r2SCAN meta-GGA gives Ta2Al2Cu3LaO12 [Pn-3] a ΔHf of -2.56 eV/atom. r2SCAN+U predicts that NbWO5 (niobium tungsten oxide) [C2/m] has a ΔHf of -2.54 eV/atom. r2SCAN+rVV10 predicts that NiSn3As4 [I-42m] has a ΔHf of -0.09 eV/atom. r2SCAN meta-GGA gives spinel Cr2MnS4 [Fd-3m] a ΔHf of -1.11 eV/atom. r2SCAN meta-GGA predicts that Ge2Ru3O10 [P2_1/c] has a ΔHf of -1.22 eV/atom. r2SCAN meta-GGA predicts that Ge2MoN4 [R3m] has a ΔHf of -0.34 eV/atom. r2SCAN meta-GGA gives SrCrN2 (strontium chromium nitride) [P2_1/c] a ΔHf of -0.95 eV/atom. r2SCAN meta-GGA gives Sn6Cu3Ir8Zr7Sc3Li4Sb4 [Cm] a ΔHf of -0.82 eV/atom. r2SCAN+rVV10 gives CsZr4N5 (cesium zirconium nitride) [Cmmm] a ΔHf of -1.54 eV/atom. r2SCAN+rVV10 predicts that HfICl2 [Pmmn] has a ΔHf of -1.67 eV/atom. r2SCAN meta-GGA predicts that intermetallic Zr5Ni6Sn5 [I-4m2] has a ΔHf of -0.67 eV/atom. r2SCAN meta-GGA gives intermetallic Hf6Os7Ga16 [Fm-3m] a ΔHf of -0.32 eV/atom. r2SCAN meta-GGA gives Ti3S4 (titanium sulfide) [P6_3/m] a ΔHf of -1.67 eV/atom. r2SCAN meta-GGA predicts that Au2V4C2N [P-3m1] has a ΔHf of -0.63 eV/atom. r2SCANh gives AgPH2S [P-4] a ΔHf of -0.08 eV/atom. r2SCAN meta-GGA predicts that Y8Pd24B (yttrium palladium boride) [Pm-3m] has a ΔHf of -0.91 eV/atom. HSE06 hybrid DFT predicts that BeGaSiN3 [P21] has a ΔHf of -1.02 eV/atom. r2SCAN+rVV10 predicts that double perovskite BiNaCs2Cl6 has a ΔHf of -1.94 eV/atom. r2SCAN meta-GGA predicts that intermetallic NbNi4Pb [P4/nmm] has a ΔHf of -0.14 eV/atom. r2SCAN meta-GGA predicts that Ca2La3N4 [C2/m] has a ΔHf of -1.29 eV/atom. r2SCAN meta-GGA gives InSc15Fe7BaS32 [Cm] a ΔHf of -1.68 eV/atom. r2SCAN meta-GGA predicts that L11 CuPt has a ΔHf of -0.18 eV/atom. HSE06 hybrid DFT gives Pb4B6O13 [I-43m] a ΔHf of -1.92 eV/atom. r2SCAN meta-GGA predicts that Ti7LiNaC6N2 [P3m1] (no spin) has a ΔHf of -0.98 eV/atom. r2SCAN+rVV10 predicts that intermetallic LiCo3Ga4 [Im-3m] has a ΔHf of -0.19 eV/atom. r2SCAN+U predicts that MoO3 (molybdenum oxide) [Pna2_1] has a ΔHf of -1.89 eV/atom. Experimentally, MoO3 (Pnma) has a formation enthalpy of -1.933 eV/atom (298 K). r2SCAN meta-GGA gives TlIn2AlS4 (thallium indium aluminum sulfide) [C2/c] a ΔHf of -0.82 eV/atom. r2SCAN meta-GGA predicts that intermetallic Pt3Au2 [Cmcm] has a ΔHf of 0.04 eV/atom. r2SCAN meta-GGA gives NiTi11O24 (nickel titanium oxide) [Pmma] a ΔHf of -3.09 eV/atom. r2SCAN meta-GGA predicts that Ba2AlNbO6 (barium aluminum niobium oxide) [Fm-3m] has a ΔHf of -3.23 eV/atom. r2SCAN meta-GGA gives Ba2Ta2O7 (barium tantalum oxide) [Fd-3m] a ΔHf of -3.15 eV/atom. HSEsol predicts that Zn3La4O4TeSe2S2 [I-4m2] has a ΔHf of -2.38 eV/atom.